First-principles data

We ran optB86b-vdW on rhombohedral Zn2In2S5 (R3m) and found that its formation enthalpy is -0.65 eV atom⁻¹. We ran HSE06 hybrid DFT on rhombohedral RbScTe2 (R-3m) and found that its formation enthalpy is -1.44 eV atom⁻¹. We ran r2SCAN meta-GGA on tetragonal Sc5P4Se (I4/m) and found that its formation enthalpy is -1.78 eV atom⁻¹. When tetragonal Hg2PbGeP4 (I-4) is calculated with r2SCAN meta-GGA, the formation enthalpy is 0.08 eV atom⁻¹. We ran r²SCAN+rVV10 on tetragonal AgCuHgGeTe4 (I-4) and found that its formation enthalpy is -0.10 eV atom⁻¹. When tetragonal LiAgGa2S4 (I-4) is calculated with HSE06 hybrid DFT, the formation enthalpy is -0.90 eV atom⁻¹. We ran rev-vdW-DF2 on trigonal Sc3Zr2N4 (P-3m1) and found that its formation enthalpy is -1.85 eV atom⁻¹. We ran r²SCAN+rVV10 on tetragonal CdSnBi2 (I-42d) and found that its formation enthalpy is 0.08 eV atom⁻¹. When Ho2GeCl2 (P-3m1) is calculated with HSE06 hybrid DFT, the formation enthalpy is -1.80 eV atom⁻¹. When Ca2Si3O8 (C2/m) is calculated with r2SCAN meta-GGA, the formation enthalpy is -3.06 eV atom⁻¹. We ran r²SCAN+rVV10 on tetragonal CdAs2 (I4_122) and found that its formation enthalpy is -0.13 eV atom⁻¹. Measurements on it find a formation enthalpy of -18 kJ/mol. When cubic AuGeTe (P2_13) is calculated with r2SCAN meta-GGA, the formation enthalpy is -0.04 eV atom⁻¹. When triclinic W4MoO12 (P1) is calculated with r²SCAN+U, the formation enthalpy is -2.02 eV atom⁻¹. We ran r2SCAN meta-GGA on BaLaSn (I4/mmm) and found that its formation enthalpy is -0.72 eV atom⁻¹. When orthorhombic Ag2SiSeS2 (Cmc2_1) is calculated with HSE06+D3, the formation enthalpy is -0.40 eV atom⁻¹. We ran r²SCAN+rVV10 on monoclinic Sr2In2SnS7 (P2_1/m) and found that its formation enthalpy is -1.28 eV atom⁻¹. When tetragonal RbLa2Mn2O7 (I4/mmm) is calculated with r²SCAN+U, the formation enthalpy is -2.71 eV atom⁻¹. We ran r2SCAN meta-GGA on tetragonal Y2MgPd2 (P4/mbm) and found that its formation enthalpy is -0.78 eV atom⁻¹. When trigonal MnTi2S6 (P-3m1) is calculated with r²SCAN+rVV10, the formation enthalpy is -1.28 eV atom⁻¹. When tetragonal CaZn2BeO4 (I-42m) is calculated with r2SCAN meta-GGA, the formation enthalpy is -2.28 eV atom⁻¹. When Cr3RhN (Pm-3m) is calculated with r²SCAN+rVV10, the formation enthalpy is -0.36 eV atom⁻¹. When SrCu2Si2 (I4/mmm) is calculated with DFT (PBEsol), the formation enthalpy is -0.40 eV atom⁻¹. We ran r²SCAN+rVV10 on rhombohedral Ca3PbS4 (R-3m) and found that its formation enthalpy is -2.02 eV atom⁻¹. When TlSe-type InGaTe2 is calculated with r²SCAN+rVV10, the formation enthalpy is -0.35 eV atom⁻¹. We ran r2SCAN meta-GGA on NbMnCo4 (F-43m) and found that its formation enthalpy is -0.13 eV atom⁻¹. We ran r2SCAN meta-GGA on Zr2Ir3In2 (R-3m) and found that its formation enthalpy is -0.73 eV atom⁻¹. When monoclinic BeSnAsP (Cc) is calculated with r2SCAN meta-GGA, the formation enthalpy is -0.27 eV atom⁻¹. When hexagonal RbAu5 (P6/mmm) is calculated with r2SCAN meta-GGA, the formation enthalpy is -0.21 eV atom⁻¹. We ran r²SCAN+rVV10 on RbAlF4 (P4/mbm) and found that its formation enthalpy is -3.71 eV atom⁻¹. When monoclinic InSn2S4 (C2/m) is calculated with r²SCAN+rVV10, the formation enthalpy is -0.52 eV atom⁻¹. When Bi2In4Se9 (P-3c1) is calculated with HSE06 hybrid DFT, the formation enthalpy is -0.48 eV atom⁻¹. When orthorhombic Zn2GaO2N (Cmc2_1) is calculated with r²SCANh, the formation enthalpy is -1.34 eV atom⁻¹.